Bi-for-Mo substitution in amorphous Mo2C (average over sites) was studied in RPBE on r²SCAN geometries (remark: not checked against measurements; a learned potential made the glass), where its substitution energy relative to bulk Bi and bulk Mo equals 2.90 eV.
a single Al_N substitution 4.3 Å below the (100) surface of TiN was studied in r²SCAN+rVV10 on rescaled rev-vdW-DF2 geometries (remark: the same calculation in rev-vdW-DF2 missed its lab check on pure metals; run without spin, though it may be magnetic), where its replacement energy of N by Al, with solid Al as the Al source and gaseous NH3 minus 3/2 H2 as the N reservoir equals 8.60 eV.
a single palladium atom in place of Si in the top plane of the Mo/Si-terminated tetragonal MoSi2 (110) surface was studied in r²SCAN+rVV10 on rescaled rev-vdW-DF2 geometries (remark: the same calculation in rev-vdW-DF2 missed its lab check on pure metals), where its Pd-for-Si substitution energy vs. solid palladium and silicon equals -0.20 eV and its ΔE_seg (this site minus the equivalent site at 4.5 Å depth) equals -2.80 eV.
Within BEEF-vdW on rescaled rev-vdW-DF2 geometries, the Mo(100) slab with a single Ir-for-Mo substitution at 3.0 Å depth (remark: the same calculation in rev-vdW-DF2 missed its lab check on pure metals) is found to have an Ir-for-Mo substitution energy vs. solid iridium and molybdenum of 0.36 eV and a ΔE_seg (this site minus the equivalent site at 4.6 Å depth) of 0.27 eV.
Within RPBE on rescaled rev-vdW-DF2 geometries, a single Nb-for-Ti substitution 0.4 Å under the mixed Si–Ti termination of TiSi(210) (b < c < a setting) (remark: the same calculation in rev-vdW-DF2 missed its lab check on pure metals) is found to have a Nb-for-Ti substitution energy vs. solid niobium and titanium of 0.32 eV and a ΔE_seg (this site minus the equivalent site at 5.1 Å depth) of 0.12 eV.
a single Zr-for-Si substitution 4.4 Å under the mixed Co–Si termination of CoSi(100) was studied in BEEF-vdW on rescaled rev-vdW-DF2 geometries (remark: the same calculation in rev-vdW-DF2 missed its lab check on pure metals; the clean slab may be magnetic), where its Zr-for-Si substitution energy vs. solid zirconium and silicon equals 1.40 eV.
Within r²SCAN+rVV10 on rescaled rev-vdW-DF2 geometries, substitutional Ir at the Ni site 4.3 Å below the Al-terminated NiAl(100) surface (remark: the same calculation in rev-vdW-DF2 missed its lab check on pure metals; the clean slab may be magnetic) is found to have an E_f(Ir_Ni) vs. solid Ir and FM bulk Ni of -0.55 eV.
Within rev-vdW-DF2, antimony replacing one silicon atom 2.8 Å beneath the C54-phase TiSi2(131) surface terminated by silicon and titanium (cell edges a₀ < b₀ < c₀) (remark: this method missed its lab check on pure metals) is found to have a ΔE_sub (Sb from SbH3(g) − 3/2 H2(g), Si to Si(s)) of -0.34 eV and a ΔE_seg (this site minus the equivalent site at 4.6 Å depth) of 0.07 eV.
a single Zr-for-Ti substitution 1.1 Å under the mixed Si–Ti termination of Ti5Si3(0001) was studied in BEEF-vdW on rescaled rev-vdW-DF2 geometries (remark: the same calculation in rev-vdW-DF2 missed its lab check on pure metals), where its Zr-for-Ti substitution energy vs. solid zirconium and titanium equals 0.30 eV and its ΔE_seg (this site minus the equivalent site at 3.8 Å depth) equals -0.41 eV.
Within BEEF-vdW on rescaled rev-vdW-DF2 geometries, Ni/Si-terminated NiSi(010) with one Ni atom 3.3 Å below the surface replaced by Sc (c > a > b cell setting) (remark: the same calculation in rev-vdW-DF2 missed its lab check on pure metals; metastable, as a structure with a displaced host atom lies over 1 eV lower) is found to have an E_f(Sc_Ni) vs. solid Sc and FM bulk Ni of 1.64 eV and a ΔE_seg (this site minus the equivalent site at 5.0 Å depth) of -0.20 eV.
H in place of one Si atom in the top plane of the Ru/Si-terminated CsCl-type RuSi(110) surface (H sits at the side of the vacancy, whose formation is included) was studied in r²SCAN+rVV10 on rescaled rev-vdW-DF2 geometries (remark: the same calculation in rev-vdW-DF2 missed its lab check on pure metals), where its substitution energy E_sub, H on Si site, μ_H = ½ μ(H2, gas), μ_Si = μ(bulk Si) equals 1.63 eV and its ΔE_seg (this site minus the equivalent site at 4.2 Å depth) equals -0.20 eV.
substitutional Ir at the Ta site 4.2 Å below the Si-terminated TaSi2(10-12) surface was studied in rev-vdW-DF2 (remark: this method missed its lab check on pure metals), where its Ir-for-Ta substitution energy vs. solid iridium and tantalum equals 1.10 eV.
Y-for-Ti substitution in amorphous Ti42Si8N50 (average over sites) was studied in RPBE on r²SCAN geometries (remark: not checked against measurements; a learned potential made the glass), where its substitution energy relative to bulk Y and bulk Ti equals 0.31 eV.
Zr in place of one Ta atom 0.6 Å below the N-terminated ε-TaN(10-11) surface was studied in BEEF-vdW on rescaled rev-vdW-DF2 geometries (remark: the same calculation in rev-vdW-DF2 missed its lab check on pure metals), where its Zr-for-Ta substitution energy vs. solid zirconium and tantalum equals -1.49 eV and its ΔE_seg (this site minus the equivalent site at 3.7 Å depth) equals -0.37 eV.
Within rev-vdW-DF2, Ir_Ru in the first atomic plane of stepped Ru(10-15) (remark: this method missed its lab check on pure metals) is found to have an Ir-for-Ru substitution energy vs. solid iridium and ruthenium of -0.30 eV and a ΔE_seg (this site minus the equivalent site at 3.9 Å depth) of -0.09 eV.
La-for-Ta substitution in amorphous Ta50N32O18 (average over sites) was studied in RPBE on r²SCAN geometries (remark: not checked against measurements; a learned potential made the glass), where its substitution energy relative to bulk La and bulk Ta equals 1.17 eV.